Computed values

Formula  Case  Method  Remark  Thermodynamically stable charge state for all Fermi levels in the gap of amorphous In3GaZn2O8 [e]
O vacancy with added H near the amorphous Al2O3/amorphous In3GaZn2O8 interface  at a depth of 2.6 Å in amorphous In3GaZn2O8 from interface 1  r2SCAN  one site in one model; shallow levels aren't counted; the passivant doesn't stay bonded at the defect; includes a wider rearrangement of the stack; its depth differs with its charge  3
O vacancy with added F near the amorphous HfO2/amorphous In3GaZn2O8 interface  at a depth of 1.2 Å in amorphous In3GaZn2O8 from interface 1  HSE06  one site in one model; shallow levels aren't counted  1